With r2SCAN+rVV10, we obtain for the reaction O-H* + MoO2Cl2 → O-MoO2Cl* + HCl at a full inhibitor layer of bis(dimethylamino)dimethylsilane (bound by SiMe2(NMe2)2 + H* → SiC4H12N* + C2H7N; 3.1 per nm²) on amorphous Ta2O5 film surface with an areal OH density of 4.7/nm² (1.27 nm² cell) (remark: an unconfirmed saddle; one patch of a glass that a learned potential made; the slab has a lower form) a reacting H–Cl bond distance at the saddle point of 1.43 angstrom, a reacting Mo–O bond distance at the saddle point of 1.85 angstrom, a reacting O–H bond distance at the saddle point of 1.35 angstrom and a reacting Mo–Cl bond distance at the saddle point of 3.11 angstrom.
Calculations on the reaction O-H* + TiCl4 → O-TiCl3* + HCl at a full inhibitor layer of acetic acid (bound by AcOH + OH* → C2H3O2* + H2O; 3.4 per nm²), less one molecule per cell, on amorphous SiO2 film surface with an areal OH density of 4.1/nm² (1.45 nm² cell) with r2SCAN+rVV10 (remark: one patch of a glass that a learned potential made; the slab has a lower form) yield a reacting H–Cl bond distance at the saddle point of 1.47 angstrom, a reacting Ti–O bond distance at the saddle point of 1.92 angstrom, a reacting O–H bond distance at the saddle point of 1.29 angstrom and a reacting Ti–Cl bond distance at the saddle point of 2.69 angstrom.
Calculations on the reaction O-H* + MoCl5 → O-MoCl4* + HCl at a full inhibitor layer of aniline (bound by aniline + OH* → C6H6N* + H2O; 2.3 per nm²), less one molecule per cell, on hydroxylated monoclinic ZrO2(-111), with 4.5 bridging OH per nm² (1.33 nm² cell) with r2SCAN+rVV10 (remark: its electronic state is in doubt) yield a reacting H–Cl bond distance at the saddle point of 2.38 angstrom, a reacting Mo–O bond distance at the saddle point of 2.00 angstrom, a reacting O–H bond distance at the saddle point of 0.98 angstrom and a reacting Mo–Cl bond distance at the saddle point of 2.73 angstrom.
Calculations on the reaction O-H* + MoCl5 → O-MoCl4* + HCl at a full inhibitor layer of 3-hexyne (bound by hexyne + H* → C6H11*; 2.7 per nm²), less one molecule per cell, on amorphous TiO2 film surface with an areal OH density of 4.1/nm² (1.46 nm² cell) with r2SCAN+rVV10 (remark: an unconfirmed saddle; its electronic state is in doubt; one patch of a glass that a learned potential made) yield a reacting H–Cl bond distance at the saddle point of 1.49 angstrom, a reacting Mo–O bond distance at the saddle point of 1.87 angstrom, a reacting O–H bond distance at the saddle point of 1.27 angstrom and a reacting Mo–Cl bond distance at the saddle point of 2.76 angstrom.
With r2SCAN+rVV10, we obtain for the reaction O-H* + MoO2Cl2 → O-MoO2Cl* + HCl at a full inhibitor layer of trimethoxy(propyl)silane (bound by Si(nPr)(OMe)3 + H* → SiC5H13O2* + CH4O; 2.5 per nm²), less one molecule per cell, on amorphous HfO2 film surface with an areal OH density of 6.7/nm² (1.19 nm² cell) (remark: an unconfirmed saddle; one patch of a glass that a learned potential made) a reacting H–Cl bond distance at the saddle point of 1.56 angstrom, a reacting Mo–O bond distance at the saddle point of 1.84 angstrom, a reacting O–H bond distance at the saddle point of 1.19 angstrom and a reacting Mo–Cl bond distance at the saddle point of 3.12 angstrom.
With r2SCAN+rVV10, we obtain for the reaction O-H* + MoCl5 → O-MoCl4* + HCl at a full inhibitor layer of 1,2,4-triazole (bound by triazole + OH* → C2H2N3* + H2O; 2.7 per nm²), less one molecule per cell, on amorphous Al2O3 film surface with an areal OH density of 7.2/nm² (1.11 nm² cell) (remark: one patch of a glass that a learned potential made; the slab has a lower form) a reacting H–Cl bond distance at the saddle point of 1.63 angstrom, a reacting Mo–O bond distance at the saddle point of 1.88 angstrom, a reacting O–H bond distance at the saddle point of 1.12 angstrom and a reacting Mo–Cl bond distance at the saddle point of 3.10 angstrom.
Calculations on the reaction O-H* + MoCl5 → O-MoCl4* + HCl at a full inhibitor layer of bis(dimethylamino)dimethylsilane (bound by SiMe2(NMe2)2 + H* → SiC4H12N* + C2H7N; 1.4 per nm²) on Cu2O(100) model of the Cu native oxide, with 5.6 bridging OH sites per nm² (1.43 nm² cell) with r2SCAN+rVV10 (remark: an unconfirmed saddle) yield a reacting H–Cl bond distance at the saddle point of 1.55 angstrom, a reacting Mo–O bond distance at the saddle point of 1.95 angstrom, a reacting O–H bond distance at the saddle point of 1.24 angstrom and a reacting Mo–Cl bond distance at the saddle point of 3.79 angstrom.